elemental silicon-I, point defect Sc_Si, charge +1, Sc relaxed off the site, no free-carrier scattering, 1e20 defects/cm³; r2SCAN + T-matrix and Boltzmann transport (remark: this method missed its lab check on dopants that give free carriers; rough, as its electronic state depends on the k-points; rough, as an atom is too loosely held to be harmonic; sensitive to a small gap between the defect's levels); lattice thermal conductivity at 300 K (with only the defect's mass change) 143 W/(m K); lattice thermal conductivity at 300 K (with only the defect's force-constant change) 57.4 W/(m K)
zincite (zinc monoxide), point defect Ca_Zn, neutral, 1e20 defects/cm³, averaged over directions; r2SCAN + T-matrix and Boltzmann transport (remark: this method missed its lab check); lattice thermal conductivity at 300 K (free paths limited by boundaries to 20 nm) 10.1 W/(m K); lattice thermal conductivity at 300 K (free paths limited by boundaries to 100 nm) 18.6 W/(m K); lattice thermal conductivity at 300 K (free paths limited by boundaries to 1000 nm) 28.6 W/(m K)
rhombohedral IGZO (R3m, no. 160), point defect Ti_In, ordered model, charge +1, no free-carrier scattering, 1e20 defects/cm³, averaged over directions; r2SCAN + T-matrix and Boltzmann transport (remark: this method missed its lab check on dopants that give free carriers; the change in the bonds probably reaches beyond the atoms calculated; the real, disordered material conducts heat much less well); lattice thermal conductivity at 300 K (with only the defect's mass change) 23.6 W/(m K)
4H-SiC (P63mc), Be on C's site, 4H polytype, quasi-cubic (k) C site, charge -2, no free-carrier scattering, 1e20 defects/cm³, averaged over directions; HSE06 (partly with r2SCAN force constants) + T-matrix and Boltzmann transport (remark: the same calculation in r2SCAN missed its lab check on dopants that give free carriers; the defect's scattering is probably a little low; the change in the bonds probably reaches beyond the atoms calculated); lattice thermal conductivity at 300 K (free paths limited by boundaries to 20 nm) 26.0 W/(m K); lattice thermal conductivity at 300 K (free paths limited by boundaries to 100 nm) 60.7 W/(m K); lattice thermal conductivity at 300 K (free paths limited by boundaries to 1000 nm) 136 W/(m K)
w-AlN, Bi on Al's site, neutral, 1e20 defects/cm³, averaged over directions; PBEsol (partly with r2SCAN force constants) + T-matrix and Boltzmann transport (remark: the same calculation in r2SCAN missed its lab check); lattice thermal conductivity at 300 K (with only the defect's mass change) 109 W/(m K); lattice thermal conductivity at 300 K (with only the defect's force-constant change) 126 W/(m K)
zinc blende indium monoarsenide (F-43m, no. 216), point defect Zn_In, charge -1, no free-carrier scattering; HSE06 (partly with r2SCAN force constants) + T-matrix and Boltzmann transport (remark: the same calculation in r2SCAN missed its lab check on dopants that give free carriers; the defect's scattering is probably a little low; the change in the bonds probably reaches beyond the atoms calculated); lattice thermal conductivity at 300 K (1e17 defects/cm³) 27.3 W/(m K); lattice thermal conductivity at 300 K (1e18 defects/cm³) 27.2 W/(m K); lattice thermal conductivity at 300 K (1e19 defects/cm³) 26.7 W/(m K); lattice thermal conductivity at 300 K (1e20 defects/cm³) 23.4 W/(m K); lattice thermal conductivity at 300 K (1e21 defects/cm³) 14.0 W/(m K)
zinc-blende InP (F-43m), interstitial Si, charge +2, no free-carrier scattering, 1e20 defects/cm³; r2SCAN + T-matrix and Boltzmann transport (remark: this method missed its lab check on dopants that give free carriers; the defect's scattering is probably a little low); lattice thermal conductivity at 300 K (free paths limited by boundaries to 20 nm) 3.31 W/(m K); lattice thermal conductivity at 300 K (free paths limited by boundaries to 100 nm) 6.72 W/(m K); lattice thermal conductivity at 300 K (free paths limited by boundaries to 1000 nm) 14.3 W/(m K)
c-boron monophosphide, point defect O_P, charge -1, O relaxed off the site, no free-carrier scattering; r2SCAN + T-matrix and Boltzmann transport (remark: this method missed its lab check on dopants that give free carriers); lattice thermal conductivity at 300 K (1e17 defects/cm³) 470 W/(m K); lattice thermal conductivity at 300 K (1e18 defects/cm³) 449 W/(m K); lattice thermal conductivity at 300 K (1e19 defects/cm³) 339 W/(m K); lattice thermal conductivity at 300 K (1e20 defects/cm³) 157 W/(m K); lattice thermal conductivity at 300 K (1e21 defects/cm³) 53.3 W/(m K)
corundum-type gallium sesquioxide, point defect Si_Ga, charge +1, no free-carrier scattering, 1e20 defects/cm³; HSE06 (partly with r2SCAN force constants) + T-matrix and Boltzmann transport (remark: the same calculation in r2SCAN missed its lab check on dopants that give free carriers; the defect's scattering is probably a little low); lattice thermal conductivity at 300 K (perpendicular to c) 13.4 W/(m K); lattice thermal conductivity at 300 K (along c) 14.7 W/(m K)
wurtzite BeO (P63mc), interstitial Li, charge +1, no free-carrier scattering, 1e20 defects/cm³, averaged over directions; PBEsol (partly with r2SCAN force constants) + T-matrix and Boltzmann transport (remark: the same calculation in r2SCAN missed its lab check on dopants that give free carriers; the defect's scattering is probably a little low); lattice thermal conductivity at 300 K (with only the defect's force-constant change, as if it had no mass) 266 W/(m K)
zinc blende gallium monoarsenide (F-43m, no. 216), point defect Li_Ga, charge -2, no free-carrier scattering, 1e20 defects/cm³; r2SCAN + T-matrix and Boltzmann transport (remark: this method missed its lab check on dopants that give free carriers; the defect's scattering is probably a little low; the change in the bonds probably reaches beyond the atoms calculated); lattice thermal conductivity at 300 K (with only the defect's force-constant change) 23.8 W/(m K)
α-aluminum(III) oxide, point defect Gd_Al, neutral, averaged over directions; PBEsol (partly with r2SCAN force constants) + T-matrix and Boltzmann transport (remark: the same calculation in r2SCAN missed its lab check; may not be converged in the phonon mesh); lattice thermal conductivity at 300 K (1e17 defects/cm³) 36.4 W/(m K); lattice thermal conductivity at 300 K (1e18 defects/cm³) 36.0 W/(m K); lattice thermal conductivity at 300 K (1e19 defects/cm³) 33.4 W/(m K); lattice thermal conductivity at 300 K (1e20 defects/cm³) 23.6 W/(m K); lattice thermal conductivity at 300 K (1e21 defects/cm³) 9.63 W/(m K)
wurtzite gallium mononitride, point defect La_Ga, neutral, 1e20 defects/cm³; r2SCAN + T-matrix and Boltzmann transport (remark: this method missed its lab check); lattice thermal conductivity at 300 K (perpendicular to c) 91.4 W/(m K); lattice thermal conductivity at 300 K (along c) 90.5 W/(m K)
beta-trisilicon tetranitride, point defect B_Si, charge -1, no free-carrier scattering, 1e20 defects/cm³, averaged over directions; r2SCAN + T-matrix and Boltzmann transport (remark: this method missed its lab check on dopants that give free carriers; the defect's scattering is probably a little low; this method makes the pure crystal's conductivity far too high); lattice thermal conductivity at 300 K (with only the defect's force-constant change) 175 W/(m K)
monoclinic hafnium(IV) oxide (P21/c, no. 14), point defect B_Hf, charge -1, B relaxed off the site, like an interstitial beside a vacancy, no free-carrier scattering, averaged over directions; HSE06 (partly with r2SCAN force constants) + T-matrix and Boltzmann transport (remark: the same calculation in r2SCAN missed its lab check on dopants that give free carriers; the defect's scattering is probably a little low; the host's anharmonic force constants fit less well than usual); lattice thermal conductivity at 300 K (1e17 defects/cm³) 13.1 W/(m K); lattice thermal conductivity at 300 K (1e18 defects/cm³) 13.0 W/(m K); lattice thermal conductivity at 300 K (1e19 defects/cm³) 12.6 W/(m K); lattice thermal conductivity at 300 K (1e20 defects/cm³) 9.84 W/(m K); lattice thermal conductivity at 300 K (1e21 defects/cm³) 4.72 W/(m K)
C (Fd-3m), interstitial Cl, charge +1, no free-carrier scattering, 1e20 defects/cm³; r2SCAN + T-matrix and Boltzmann transport (remark: this method missed its lab check on dopants that give free carriers); lattice thermal conductivity at 300 K (with only the defect's force-constant change, as if it had no mass) 536 W/(m K)
zinc-blende GeSi (F-43m), Ca on Ge's site, ordered model, charge -2, Ca relaxed off the site, no free-carrier scattering; r2SCAN + T-matrix and Boltzmann transport (remark: this method missed its lab check on dopants that give free carriers; the real, disordered material conducts heat much less well; rough, as an atom is too loosely held to be harmonic); lattice thermal conductivity at 300 K (1e17 defects/cm³) 126 W/(m K); lattice thermal conductivity at 300 K (1e18 defects/cm³) 113 W/(m K); lattice thermal conductivity at 300 K (1e19 defects/cm³) 72.6 W/(m K); lattice thermal conductivity at 300 K (1e20 defects/cm³) 28.7 W/(m K)
gallium(III) antimonide-I, point defect Si_Ga, charge +1, no free-carrier scattering, 1e20 defects/cm³; r2SCAN + T-matrix and Boltzmann transport (remark: this method missed its lab check on dopants that give free carriers; the defect's scattering is probably a little low); lattice thermal conductivity at 300 K (free paths limited by boundaries to 20 nm) 4.13 W/(m K); lattice thermal conductivity at 300 K (free paths limited by boundaries to 100 nm) 9.35 W/(m K); lattice thermal conductivity at 300 K (free paths limited by boundaries to 1000 nm) 19.7 W/(m K)
m-zirconium(IV) oxide, point defect In_Zr, charge -1, no free-carrier scattering, 1e20 defects/cm³, averaged over directions; r2SCAN + T-matrix and Boltzmann transport (remark: this method missed its lab check on dopants that give free carriers; the defect's scattering is probably a little low; the host's anharmonic force constants fit less well than usual); lattice thermal conductivity at 300 K (with only the defect's force-constant change) 10.3 W/(m K)
BN (F-43m), Cu on B's site, charge -2, no free-carrier scattering, 1e20 defects/cm³; HSE06 (partly with r2SCAN force constants) + T-matrix and Boltzmann transport (remark: the same calculation in r2SCAN missed its lab check on dopants that give free carriers; the defect's scattering is probably a little low; from a small supercell, whose images affect the defect strongly); lattice thermal conductivity at 300 K (free paths limited by boundaries to 20 nm) 55.9 W/(m K); lattice thermal conductivity at 300 K (free paths limited by boundaries to 100 nm) 134 W/(m K); lattice thermal conductivity at 300 K (free paths limited by boundaries to 1000 nm) 231 W/(m K)
bixbyite diindium trioxide (Ia-3, no. 206), point defect Pt_In, S6-symmetric In site, charge +1, no free-carrier scattering; r2SCAN + T-matrix and Boltzmann transport (remark: this method missed its lab check on dopants that give free carriers; the defect's scattering is probably a little low); lattice thermal conductivity at 300 K (1e17 defects/cm³) 13.4 W/(m K); lattice thermal conductivity at 300 K (1e18 defects/cm³) 13.4 W/(m K); lattice thermal conductivity at 300 K (1e19 defects/cm³) 13.3 W/(m K); lattice thermal conductivity at 300 K (1e20 defects/cm³) 12.6 W/(m K); lattice thermal conductivity at 300 K (1e21 defects/cm³) 9.07 W/(m K)
cubic boron monoarsenide, point defect Sb_B, charge +1, 1 unpaired electron, no free-carrier scattering; PBEsol (partly with r2SCAN force constants) + T-matrix and Boltzmann transport (remark: the same calculation in r2SCAN missed its lab check on dopants that give free carriers; leaves out scattering by the defect's spin or reorientation; from a small supercell, whose images affect the defect strongly); lattice thermal conductivity at 300 K (1e17 defects/cm³) 1230 W/(m K); lattice thermal conductivity at 300 K (1e18 defects/cm³) 1060 W/(m K); lattice thermal conductivity at 300 K (1e19 defects/cm³) 492 W/(m K); lattice thermal conductivity at 300 K (1e20 defects/cm³) 115 W/(m K)
zinc blende gallium monophosphide, point defect Si_Ga, charge +1, no free-carrier scattering, 1e20 defects/cm³; HSE06 (partly with r2SCAN force constants) + T-matrix and Boltzmann transport (remark: the same calculation in r2SCAN missed its lab check on dopants that give free carriers; the defect's scattering is probably a little low); lattice thermal conductivity at 300 K (with only the defect's force-constant change) 97.5 W/(m K)
zinc blende aluminium arsenide, point defect P_Al, charge +2, no free-carrier scattering, 1e20 defects/cm³; PBEsol (partly with r2SCAN force constants) + T-matrix and Boltzmann transport (remark: the same calculation in r2SCAN missed its lab check on dopants that give free carriers); lattice thermal conductivity at 300 K (with only the defect's mass change) 70.2 W/(m K)
zinc-blende AlP (F-43m), Na on Al's site, charge -2, no free-carrier scattering, 1e20 defects/cm³; r2SCAN + T-matrix and Boltzmann transport (remark: this method missed its lab check on dopants that give free carriers; the defect's scattering is probably a little low); lattice thermal conductivity at 300 K (free paths limited by boundaries to 20 nm) 10.2 W/(m K); lattice thermal conductivity at 300 K (free paths limited by boundaries to 100 nm) 19.3 W/(m K); lattice thermal conductivity at 300 K (free paths limited by boundaries to 1000 nm) 31.2 W/(m K)